crystal & space group & system & expt. & method & remark & result \\
\hline
ordered In$_{0.5}$Al$_{0.5}$N & R3m & - & In0.5Al0.5N (alloy, wurtzite, P63mc): optical gap = 2.56 eV (film, sputtered on sapphire, degenerate n-type 10^20-10^21 cm-3, Burstein-Moss shifted) & PBE+D3 & - & calculated energy band gap 0.53 eV \\
Mn & Im-3m & - & - & WC & not the ground state & total magnetic moment per atom 0.78 μB/atom \\
CrMoN$_{2}$ & P-3m1 & -1.2% (0001) biaxial strain & - & DFT (PBE) & doubtful & length of lattice vector a 2.763 angstrom; c 5.433 angstrom; D$_{calc}$ 8.133 g/cm^3; average nearest-neighbor distance ⟨d$_{NN}$⟩ 2.064 angstrom; shortest N–X distance (X in the first shell) 2.032 angstrom; first-shell N bond distance (max.) 2.161 angstrom \\
ordered Sc$_{0.5}$Ga$_{0.5}$N & R-3m & - & - & GW (G₀W₀@PBE) & - & calculated minimum direct energy gap 3.708 eV \\
2H-PbI2 & P-3m1 & +3% biaxial strain in the (0001) plane & unstrained PbI2 (CdI2 type, P-3m1): a = 4.555, c = 6.977 Å (298 K); unstrained PbI2 (hexagonal (brucite type), P-3m1): density = 6.16 g/cm³ & rev-vdW-DF2 & - & length of lattice vector a 4.709 angstrom; c 6.808 angstrom; D$_{calc}$ 5.856 g/cm^3; average nearest-neighbor distance ⟨d$_{NN}$⟩ 3.271 angstrom; shortest I–X distance (X in the first shell) 3.271 angstrom; first-shell I bond distance (max.) 3.271 angstrom \\
Na6SiSe & P-6m2 & - & - & MACE-MPA-0 (machine-learned potential) & - & lowest optical-branch frequency at the BZ center (negative for an imaginary mode) 57.24 cm⁻¹ \\
MoTi$_{3}$Si$_{2}$Ge$_{2}$ & Pmm2 & - & - & DFT (PBE) & - & calculated energy band gap 0.00 eV \\
half-Heusler HfPtGe & - & - & - & AM05 & without LO-TO splitting & top zone-centre optical mode 179 cm⁻¹ \\
PbSnS$_{2}$ & - & ultrathin sheet, in-plane strain: +1.5%, biaxial & - & HSE06@PBE & - & calculated minimum direct energy gap 2.037 eV \\
ordered Ge$_{0.5}$Si$_{0.5}$SSe & P1 & P1 atomic arrangement with 58% mixed pairs & - & DFT-LDA & doubtful & hole effective mass m$_{h}$* harmonically averaged over directions 0.496 m_0 \\
ordered Hf$_{0.25}$Zr$_{0.75}$O$_{2}$ & I-42m & - & - & DFT (PBEsol) & doubtful & hole effective mass m$_{h}$* harmonically averaged over directions 1.651 m_0 \\
TaGe & F-43m & - & - & PET-OMat-S (machine-learned potential) & - & cell volume per atom 24.9 Å3/atom \\
ordered Si$_{0.25}$Ge$_{0.75}$ & P-6m2 & - & - & GFN1-xTB (tight binding) & - & calculated energy band gap 0.00 eV \\
Mn$_{2}$FeCo & P4/mmm & uniaxial [001] strain of +2%, laterally clamped & - & LDA (VWN) & - & total magnetic moment per atom 1.73 μB/atom \\
TaMo & Pm-3m & +1.5% biaxial strain parallel to (111), zero out-of-plane strain & - & DFT (PBE) & - & average nearest-neighbor distance ⟨d$_{NN}$⟩ 2.797 angstrom; shortest Ta–X distance (X in the first shell) 2.797 angstrom; first-shell Ta bond distance (max.) 2.834 angstrom \\
MgGeZnO$_{3}$ & P3m1 & - & - & DFT (PBE) & doubtful & electron effective mass 0.78 m_0 \\